m-HfO2(-111) surface without adsorbates, band of the Si-O stretch of O bonded to two Hf and Si (mixed with the skeletal bend at Si bonded to three C and O; one mode per cell) at the reacting site after the step SiMe3Cl → SiMe3* + Cl*, computational cell 1.3 nm² in area
functional: r2SCAN+rVV10
remark: not checked against measurements; the product may have lower forms
per-cell infrared absorption intensity for light polarized normal to the surface: 180 km/mol

amorphous SiO2 slab bearing 4.1 OH per square nanometer of surface, band of the bend of OH bonded to Si (the higher in wavenumber of 2 such; one mode per cell) at the reacting site after the step O-H* + O-Ru(C5H5)* → (O)2Ru* + CpH (earlier: RuCp2 binds at O-H and loses Cp as CpH), computational cell 1.5 nm² in area
functional: GGA-PBEsol
remark: not checked against measurements; one small patch, and a learned potential made the glass; the product may have lower forms
per-cell infrared absorption intensity for light polarized normal to the surface: 2.4 km/mol

bare Mo(110), band of the skeletal bend at N bonded to two C and two Mo (mixed with the rock of CH3 bonded to N; the higher in wavenumber of 2 such; one mode per cell) at the reacting site after the step SiMe3(NMe2) → SiMe3* + NMe2*, 1.1 nm² cell
functional: r2SCAN+rVV10
remark: not checked against measurements; the product may have lower forms
per-cell infrared absorption intensity for light polarized normal to the surface: 0.0 km/mol

Si(001)-2×1 without spectator adsorbates, band of the Si-H stretch of SiH bonded to Ge and two Si (one mode per cell) at the reacting site after the step SiH2* → SiH* + H* (bridging neighbouring atoms of two dimers in one row (Ge and Ge)), computational cell 2.4 nm² in area
functional: GGA-PBEsol
remark: not checked against measurements; the product may have lower forms
per-cell infrared absorption intensity for light polarized normal to the surface: 8.6 km/mol

(0001) face of beta-Si3N4 carrying 6.0 NH2 sites and 6.0 NH sites per nm², band of the scissor of NH2 bonded to Hf and Si (one mode per cell) at the reacting site before the step N-Hf(NH2)(NMe2)2* + NH3 → N-Hf(NH2)2(NMe2)* + HNMe2 (earlier: Hf(NMe2)4 binds at N-H and loses NMe2 as HNMe2, then NH3 replaces the grafted group's NMe2 with NH2, releasing HNMe2), computational cell 1.5 nm² in area
functional: GGA-PBEsol
remark: not checked against measurements; rough, from few k-points
sum of the two in-plane components of the infrared intensity per cell: 70 km/mol

clean Ru(0001), band of the scissor of CH2 bonded to C and S (one mode per cell) at the reacting site after the step EtSH → SEt* + H* (EtSH dissociates at a bond to H), computational cell 1.0 nm² in area
functional: GGA-PBEsol
remark: not checked against measurements; the product may have lower forms
per-cell infrared absorption intensity for light polarized normal to the surface: 1.0 km/mol

amorphous InGaZnO4 slab bearing 6.9 OH per square nanometer of surface, band of the Ga-O stretch of OH bonded to Ga (the higher in wavenumber of 2 such; one mode per cell) at the reacting site after the step O-ZrCl3* + H2O → O-ZrCl2(OH)* + HCl (earlier: ZrCl4 binds at O-H and loses Cl as HCl), computational cell 1.2 nm² in area
functional: r2SCAN+rVV10
remark: not checked against measurements; one small patch, and a learned potential made the glass; other bonds also changed, which the equation doesn't show; the product may have lower forms
per-cell infrared absorption intensity for light polarized normal to the surface: 0.3 km/mol

hydroxylated α-Al2O3(0001) slab bearing 15.3 bridging OH per square nanometer of surface, band of the O-H stretch of hydrogen-bonded OH bonded to two Al and Ru (the lower in wavenumber of 2 such; one mode per cell) at the reacting site after the step O-H* + RuCp2 → O-Ru(C5H5)* + CpH, computational cell 1.4 nm² in area
functional: GGA-PBEsol
remark: not checked against measurements; the product may have lower forms; rough, from few k-points
sum of the two in-plane components of the infrared intensity per cell: 960 km/mol

hydroxylated hexagonal La2O3(0001), with 10.0 OH per nm², band of the antisymmetric La-O stretch of OH bonded to three La (mixed with the bend of OH bonded to three La; 4 modes per cell), 1.2 nm² cell
functional: GGA-PBEsol
remark: not checked against measurements; one of several forms of this termination; less sure, as it couples to atoms that were held; rough, from few k-points
sum of the two in-plane components of the infrared intensity per cell: 340 km/mol

bare AlN(10-10), band of the symmetric C-H stretch of CH3 bonded to N (6 modes per cell) at the reacting site after the step Hf(NMe2)4 → Hf(NMe2)3* + NMe2*, 0.9 nm² cell
functional: r2SCAN+rVV10
remark: not checked against measurements; the product may have lower forms
per-cell infrared absorption intensity for light polarized normal to the surface: 98 km/mol

bare Ir(111), band of the symmetric N-C stretch of CH3 bonded to N (one mode per cell) at the reacting site before the step SiMe3* → SiMe2* + Me* (earlier: SiMe3(NMe2) dissociates at its bond to NMe2), 1.0 nm² cell
functional: rev-vdW-DF2
remark: not checked against measurements
per-cell infrared absorption intensity for light polarized normal to the surface: 3.4 km/mol

clean Rh(111), band of the rock of NH2 bonded to two Rh (2 modes per cell) at the reacting site after the step N2H4 → NH2* + NH2* (N2H4 dissociates at its N-N bond), computational cell 1.0 nm² in area
functional: r2SCAN+rVV10
remark: not checked against measurements; the product may have lower forms
per-cell infrared absorption intensity for light polarized normal to the surface: 0.0 km/mol